a-InGaZnO4 (cooling rate 270 K/ps), Zn atom (bonded to 5 O; 3.86 Å from the defect) at an O vacancy (charge +2; the missing O was bonded to 2 In and 1 Zn; nearest metals Zn at 2.0 Å, In at 2.0 Å, In at 2.6 Å, Ga at 3.1 Å and Ga at 3.2 Å) | LAK on r2SCAN geometries (remark: such values missed their lab check; a learned potential made the glass) | ⁶⁷Zn C_Q 31.4 MHz